First-principles data

HfTi2MoSi8 (Pm) was studied in SCAN, where its density of states within about 0.4 eV of the Fermi energy equals 0.400 states/eV per atom. ZrWS₂Te₂ (Pm) (+0.8% uniaxial deformation along [010]) was studied in optB88-vdW, where its density of states within about 0.4 eV of the Fermi energy equals 0.321 states/eV per atom. Within DFT (PBE), Zn₄CuFe₃ (Im3̄m) (remark: not the ground state) is found to have a density of states within about 0.4 eV of the Fermi energy of 1.052 states/eV per atom and a max. atomic spin moment m_s of 2.400 μB. Within PBE+D3(BJ), ReMo₂ZrS₈ (P3m1) (+2.4% (0001) biaxial strain, out-of-plane dimension fixed) (remark: doubtful) is found to have a density of states within about 0.4 eV of the Fermi energy of 0.274 states/eV per atom. In₂AuCo (Cmmm) (+3% (100) biaxial strain, out-of-plane dimension fixed) was studied in DFT (PBE) (remark: doubtful: the average over energy may be far from the value at the Fermi level itself, and can even change the other way), where its density of states within about 0.4 eV of the Fermi energy equals 0.679 states/eV per atom and its spin polarisation in the vicinity of the Fermi level equals -44.04 %. Within DFT (PBEsol), Pu2C3-type Y₂C₃ (-1% uniaxial deformation along [111]) is found to have a density of states within about 0.4 eV of the Fermi energy of 0.350 states/eV per atom, an energy relative to the unstrained structure of 0.245 meV/atom and a uniaxial normal stress (compression negative) of -1.099 GPa. W₅Ge₃ (P6₃/mcm) was studied in DFT (PBE), where its density of states within about 0.4 eV of the Fermi energy equals 0.683 states/eV per atom. V₄TaHfN₆ (P3m1) (under biaxial strain of -0.8% in the (101̄0) plane) was studied in DFT (LDA), where its density of states within about 0.4 eV of the Fermi energy equals 0.665 states/eV per atom, its energy relative to the unstrained structure equals 2.103 meV/atom and its mean in-plane stress σ_∥ (positive = tensile) equals -4.518 GPa. Pt₃Ta₅Si₈ (Pm) (+2.25% (001) biaxial strain, out-of-plane dimension fixed) was studied in DFT (r2SCAN), where its density of states within about 0.4 eV of the Fermi energy equals 0.405 states/eV per atom, its energy relative to the unstrained structure equals 17.28 meV/atom and its mean in-plane stress σ_∥ (positive = tensile) equals 7.449 GPa. Within DFT (LDA), TiSeTe (Pm) is found to have a density of states within about 0.4 eV of the Fermi energy of 0.467 states/eV per atom. TiW₂NbSe₈ (P3m1) was studied in DFT (r2SCAN), where its density of states within about 0.4 eV of the Fermi energy equals 0.303 states/eV per atom. Within GFN1-xTB (tight binding), ReMo₃S₆Se₂ (P3m1) (+4.5% (0001) biaxial strain, out-of-plane dimension fixed) (remark: doubtful: it relaxed to a cell whose proportions differ from the given one's by over 8%) is found to have a density of states within about 0.4 eV of the Fermi energy of 0.254 states/eV per atom, an energy relative to the unstrained structure of 39.06 meV/atom and a mean in-plane stress σ_∥ (positive = tensile) of 7.102 GPa. TaBi2SbO10 (P4mm) (at 4.5 GPa) was studied in TPSS, where its density of states within about 0.4 eV of the Fermi energy equals 0.175 states/eV per atom. Within rev-vdW-DF2, HfW2Ta3N6 (Pmm2) is found to have a density of states within about 0.4 eV of the Fermi energy of 0.392 states/eV per atom. antiferrodistortive TiEuO₃ was studied in DFT (PBEsol) (remark: doubtful), where its density of states within about 0.4 eV of the Fermi energy equals 0.860 states/eV per atom and its spin polarisation in the vicinity of the Fermi level equals 70.55 %. Within DFT (r2SCAN), PdLu₄Ge₈ (Pmm2) (at a pressure of 5 GPa) is found to have a density of states within about 0.4 eV of the Fermi energy of 0.305 states/eV per atom.